First-principles data

compound  space group  case  theory  remark  result
K2NiF4-type dicalcium silicate  I4/mmm  H in an interstitial position  r2SCAN with HSE06 band edges  -  E(+/-) - E_VBM 3.46 eV; E_CBM - E(+/-) 2.66 eV
CaAl2O(BO3)2  R-3c  Si incorporated on the Al sublattice  r2SCAN with HSE06 band edges  -  E(+/0) - E_VBM 5.05 eV; E_CBM - E(+/0) 1.54 eV
ordered Mg0.5Zn0.5SnAs2  I-4  C incorporated on the As sublattice  DFT-HSE06  -  E(0/-) - E_VBM 0.02 eV; E_CBM - E(0/-) 0.95 eV
GeIrSe  P21  P incorporated on the Se sublattice, Wyckoff position 2a (0.34, 0.26, 0.94)  r2SCAN with HSE06 band edges  -  E(0/-) - E_VBM 0.01 eV; E_CBM - E(0/-) 1.34 eV
Sb2OTe2  C2/m  Te vacancy, on the 4i (0.35, 0, 0.41) site  r2SCAN+rVV10 with HSE06 band edges  further charges may be stable  E(2+/+) - E_VBM 0.07 eV; E_CBM - E(2+/+) 0.34 eV
Y3Au3Sb4  I-43d  Ba incorporated on the Au sublattice  r2SCAN with HSE06 band edges  further charges may be stable  E(+/0) - E_VBM 0.96 eV; E_CBM - E(+/0) 0.01 eV
lanthanum silver oxysulfide (LaAgOS)  P4/nmm  S-on-O antisite defect  DFT-HSE06  further charges may be stable; The perfect crystal gains by a distortion that a defect or a carrier set off in another calculation, so it is probably unstable at 0 K, and these numbers are for the undistorted form  E(2+/0) - E_VBM 0.40 eV; E_CBM - E(2+/0) 1.98 eV
ZnP2S6  C2/c  Co incorporated on the Zn sublattice  r2SCAN with HSE06 band edges  further charges may be stable  E(+/0) - E_VBM 0.45 eV; E_CBM - E(+/0) 2.59 eV; E(0/-) - E_VBM 2.15 eV; E_CBM - E(0/-) 0.89 eV; E(-/3-) - E_VBM 2.32 eV; E_CBM - E(-/3-) 0.73 eV